First-principles data

Within B3LYP-D4/C-PCM with 12 explicit outer waters, the [RuO2(H2O)4]2+ cation in aqueous media (S = 1 state in an octahedral environment) is found to have a mean distance from ruthenium to its oxo oxygen atoms of 1.704 Å, a mean Ru–O(aqua) distance of 2.100 Å, a mean H-bond count with outer waters (solute as donor) of 8 and an average number of H-bonds accepted from outer-shell waters of 1.